DFT results

Task: estimate the r²SCAN on HSE06 geometries result for the Pd_Zr defect in monoclinic zirconium oxide (charge +1, spin 1/2, about C1 symmetry, nucleus: Zr with 7 O at 2.05 to 2.36 Å, 2.36 Å from the atom with the most spin) (remark: not checked against measurements; a lower, rearranged state exists).
Answer: quadrupole coupling eQVzz/h of ⁹¹Zr -41.0 MHz

Q: What does PBEsol on HSE06 geometries give for the Al_Hf–N_O complex in HfZrO4 (hafnium zirconate) (Pc) (polar orthorhombic phase, Hf and Zr in alternate (001) planes, charge +1, spin 1/2, on the O site with 2 Hf and 1 Zr at a mean 2.11 Å, about C1 symmetry, nucleus: Zr with 6 O at 2.03 to 2.22 Å and 1 N at 2.36 Å, 2.36 Å from the atom with the most spin)?
A: The quadrupole coupling eQVzz/h of ⁹¹Zr is -28.9 MHz and the net spin on the atom (in its Voronoi cell) is -0.008 electrons.

Task: estimate the PBEsol on HSE06 geometries result for the Al_Si–N_O complex in zircon-type ZrSiO4 (charge +3, spin 1/2, about C1 symmetry, nucleus: Zr with 8 O at 2.02 to 2.44 Å, 3.31 Å from the atom with the most spin).
Answer: quadrupole coupling eQVzz/h of ⁹¹Zr -35.4 MHz and net spin on the atom (in its Voronoi cell) 0.024 electrons